Simulation summary

Li$_4$AgCl$_5$ in R3m by PBE0-1/3 => computed smallest direct gap 5.689 eV
ordered Mg$_{0.5}$Hg$_{0.5}$Te in P3m1 by DFT-PBEsol => computed smallest direct gap 0.271 eV